First-principles data

[r²SCAN] SrPbTi2O6 (Amm2, no. 38), substrate: Fe(001): in-plane strain for the best simple epitaxial match to the iron (001) substrate = 3.9 %, MCIA on the iron (001) substrate for mismatch up to 2% = 115 Å²